At the r2SCAN+rVV10 level, antipolar orthorhombic (Pbca) ZrO2 with Ge on 3.12% of the cation sites and Ce on 3.12% of the cation sites (stress-free, one quasi-random Zr30GeCeO64 cell) shows an ECN(Ge) of 5.7, a mean bond length around Ge of 1.956 Å, an ECN(Zr) of 6.8, a mean bond length around Zr of 2.149 Å, an ECN(Ce) of 6.7 and a mean bond length around Ce of 2.256 Å.